First-principles data

CHfN2Zr2 [P3m1], point defect Va_{Hf}^0, simulation box of 24 atoms; PBEsol; average DOS within approximately ±0.4 eV of the Fermi level: 0.192 states/eV per atom